Computed values

formula & case & theory & shortest Hf–ligand bond distance among the carboxyl O donors [Å] & longest Hf–O(carboxyl) bond length [Å] & bond distance between the hafnium centre and the ligand's amine N atom [Å] & hafnium–hydroxide bond length [Å] & shortest hafnium–water bond length [Å] & maximum Hf–O(water) bond length [Å] \\
\hline
[Hf(C4H5NO4)(OH)2(H2O)3] dissolved in water & dodecahedral, singlet, ligand bound by 1 amine N and 2 carboxyl O; ligand, in any protonation state: iminodiacetate & B3LYP-D4/C-PCM with no outer waters & 2.177 & 2.196 & 2.468 & 2.046 & 2.372 & 2.382 \\